nickel (Ni) (No. 225) by PBEsol => density of states within about 0.4 eV of the Fermi level 1.502 states/eV per atom, spin polarisation near the Fermi level -67.08 %, largest spin moment on one atom 0.644 μB; vs experimental value: ordered moment = 0.6 μB (fcc, for Ni, 0 K, neutron diffraction)
AgBF4 (Cmcm) by DD-r2SCANH => theoretical widest gap near the Fermi level 8.494 eV, theoretical gap between filled and empty levels 8.494 eV
Sr2Bi2O2Te3 (No. 12) by PBEsol (remark: doubtful) => hole mass (harmonic mean over directions) 0.388 m_e
Ba2SnSiS6 (C2) by MACE-MPA-0 (machine-learned potential) (remark: doubtful: the cell and its end members may not have kept one structure) => energy of mixing from BaSiS3 and BaSnS3 in the C2/m structure 17.50 meV/atom
LiRuO3 (R3c), (11-20) surface, 5.0 Å film by r2SCAN => density of states within about 0.2 eV of the Fermi level 0.543 states/eV per atom
Pb3Sn2S3Te2 (No. 8), P on the S site (next to 5 Pb and 1 Sn), 1-in-9 replacement by r2SCAN (remark: doubtful) => substitution energy 1.55 eV
MgHg2SeTe2 (No. 8), (010) face, d_slab = 4.5 Å by PET-MAD-S 1.6 (machine-learned potential) => surface energy 0.22 J/m2
Cu2ZnGeSe3Te (No. 38) by HSE06 => theoretical band gap 0.30 eV
Pd2Ni6N, (111) film, about 8 Å thick (on the ordered crystal's own axes), with Cu for the outermost Ni by HSEsol => theoretical band gap 0.00 eV
Mo2CoNi (No. 139) by SevenNet-0 (machine-learned potential) => bulk modulus 267 GPa
TaSi2C3 (No. 36) by r2SCAN => volume 11.3 Å³/atom
AuAg4, (110) film, ~9 Å slab cut parallel to the {210} planes of the cubic parent structure by BEEF-vdW => density of states within about 0.2 eV of the Fermi level 0.288 states/eV per atom
La4N2O3 (No. 12), (010) face, d_slab = 7.3 Å by HSE12 => electron affinity 1.24 eV
Zr2Ag2Si3Ge (No. 115) by PBEsol => volume 16.8 Å³/atom
MgLa2Ga2, (100) film, ~8 Å thick, indexed on the ordered crystal's axes, outermost Ga replaced by Al by LDA => work function 3.10 eV
ordered SnS1.5Te0.5 (No. 12), sheet, 2L by HSE06+D3 => theoretical smallest direct gap 1.355 eV
MnHfF6 (No. 225), neutral antisite Hf on the Mn sublattice, 32 atoms/cell by PBEsol (remark: doubtful: the moment doesn't fit the electron count, so bands are partly filled on this k-mesh) => net spin moment of the cell 16.07 μB, largest spin moment on one atom 4.293 μB
vanadium oxydifluoride (VOF2) (No. 34), S on the O site, 1-in-8 replacement by optPBE-vdW => theoretical gap between filled and empty levels 0.179 eV
ZrSe2Br2 (No. 12) by HSE06+D3 => lattice constant a 6.779 Å, lattice constant b 12.44 Å, lattice constant c 7.200 Å
BaSrCdPBi (No. 36) by PET-OMat-S (machine-learned potential) => lowest optical phonon at the zone centre (negative if imaginary) 35.85 cm⁻¹
Ti8C2N3 (No. 12), neutral Ti monovacancy (next to 1 C and 3 N), 26 atoms/cell by r2SCAN => mean outward shift of the defect site's first shell of neighbours 0.073 Å, largest shift of a host atom 0.095 Å
MnPdP (No. 129), neutral Mn monovacancy, 24 atoms/cell by HSE06 => density of states within about 0.4 eV of the Fermi level 0.323 states/eV per atom, spin polarisation near the Fermi level 13.95 %, net spin moment of the cell 17.06 μB, largest spin moment on one atom 3.107 μB
K7NaO4 (Imm2) by PBEsol+D3 => theoretical band gap 0.72 eV
Sc4RuAg3 (No. 123) by PET-MAD-S 1.6 (machine-learned potential) (remark: without LO-TO splitting) => top optical phonon 282 cm-1